Q: What does DFT-r2SCAN give for a Si vacancy with added 4 H near the interface of SiO2 on the polar faces of 4H-SiC (at a depth of 0.7 Å in 4H-SiC, measured from interface 1 between its Si face (0001) and SiO2) (remark: one site in one model; not checked against measurements)?
A: The binding energy (positive if bound) relative to 4 separate atoms of interstitial H 7.0 Å into the 4H-SiC (Fermi level at the CBM of 4H-SiC) is 9.03 eV.